Experiment gives KTl (Cmce) a formation enthalpy of -13.5 kcal/mol (298 K).
Task: estimate the a learned potential, on a structure that the potential relaxed and DFT didn't result for KTl (Pm-3m).
Answer: volume of the MLFF-optimized structure without DFT optimization 36.12 Å³ per atom, MLIP formation energy (MLIP-relaxed structure, no DFT relaxation) 0.000 eV atom⁻¹ and ΔE_MLIP vs. competing phases (MLIP-relaxed, not DFT-relaxed) 145 meV/atom

Task: estimate the a learned potential, on a structure that the potential relaxed and DFT didn't result for LiLaSiTe (P-3m1).
Answer: volume of the MLFF-optimized structure without DFT optimization 24.23 Å³ per atom, MLIP formation energy (MLIP-relaxed structure, no DFT relaxation) -1.165 eV atom⁻¹ and ΔE_MLIP vs. competing phases (MLIP-relaxed, not DFT-relaxed) 25 meV/atom